Simulation summary

HSE06 gives the point defect B_i (q = 0) in Ba2 Mo1 O6 Ti1 in I4/mmm (30-atom cell) a density of states within about 0.4 eV of the Fermi level of 0.339 states/eV per atom.
PBEsol gives a (100)-oriented surface of In1 Mg5 in Amm2 (6.5 Å film) a work function of 3.4 eV.
WC gives a neutral Te vacancy in Y3AsTe2 in P-3m1 (54-atom cell, from the pure elements) (remark: doubtful: it includes the strain energy of another functional's geometry) a formation energy of 3.9 eV.
HSEsol predicts that Ca1 Ge2 Rh3 in P6/mmm has an elastic constant C44 of 93.66 GPa, a Poisson's ratio (Hill average) of 0.270, a longitudinal speed of sound in a polycrystal of 5.857 km/s, a transverse speed of sound in a polycrystal of 3.291 km/s and an elastic Debye temperature of 427.6 K.